DFT results

- trigonal Cs$_{20}$P$_6$TeCl$_{14}$ (space group P-3): r²SCAN crystallographic density D$_x$ 3.22 g/cm³, energy above the convex hull of competing phases 58 meV per atom, crystal binding energy relative to isolated atoms 3.04 eV atom⁻¹
- monoclinic Zn$_2$InCrS$_5$ (space group Pc): r²SCAN+rVV10 crystallographic density D$_x$ 4.08 g/cm³, energy above the convex hull of competing phases 50 meV per atom, crystal binding energy relative to isolated atoms 3.71 eV atom⁻¹
- Sc3TiPd4Sb4 (space group P-43m): r²SCAN crystallographic density D$_x$ 7.23 g/cm³, energy above the convex hull of competing phases 30 meV per atom, crystal binding energy relative to isolated atoms 4.60 eV atom⁻¹, density of states at the Fermi level 0.37 per eV per atom
- SrGdMnGeO6 (space group P21): r²SCAN+U crystallographic density D$_x$ 6.81 g/cm³, energy above the convex hull of competing phases 53 meV per atom
- NaZnBi6 (space group R3m): r²SCAN+rVV10 crystallographic density D$_x$ 8.64 g/cm³, energy above the convex hull of competing phases 31 meV per atom, crystal binding energy relative to isolated atoms 2.33 eV atom⁻¹, density of states at the Fermi level 0.12 per eV per atom
- tetragonal InVO$_4$ (space group I4$_1$/a): GGA-PBEsol crystallographic density D$_x$ 5.83 g/cm³, energy above the convex hull of competing phases 48 meV per atom; vs experiment: InVO4 (phase not stated): density = 4.61 g/cm³ (crystalline phase)
- chalcopyrite BeSiAs$_2$ (space group I-42d): r²SCAN+rVV10 crystallographic density D$_x$ 4.13 g/cm³, energy above the convex hull of competing phases -118 meV per atom, crystal binding energy relative to isolated atoms 4.00 eV atom⁻¹
- Cu2Al2O5 (space group P2/c): r²SCAN crystallographic density D$_x$ 4.86 g/cm³, energy above the convex hull of competing phases 40 meV per atom, crystal binding energy relative to isolated atoms 5.38 eV atom⁻¹
- monoclinic Ti$_4$Te$_5$ (space group C2/m), treated as non-magnetic: r²SCAN+rVV10 crystallographic density D$_x$ 6.45 g/cm³, crystal binding energy relative to isolated atoms 4.41 eV atom⁻¹, density of states at the Fermi level 0.719 per eV per atom
- tetragonal Co$_4$Ni$_4$Pd (space group I4/mmm): r²SCAN crystallographic density D$_x$ 9.56 g/cm³, energy above the convex hull of competing phases 40 meV per atom, crystal binding energy relative to isolated atoms 4.61 eV atom⁻¹, density of states at the Fermi level 0.79 per eV per atom
- YB (space group Cmcm): r²SCAN crystallographic density D$_x$ 4.48 g/cm³, crystal binding energy relative to isolated atoms 5.61 eV atom⁻¹, density of states at the Fermi level 0.604 per eV per atom
- rhombohedral ZnGeF$_4$ (space group R-3m): r²SCAN crystallographic density D$_x$ 4.41 g/cm³, energy above the convex hull of competing phases 99 meV per atom, crystal binding energy relative to isolated atoms 3.80 eV atom⁻¹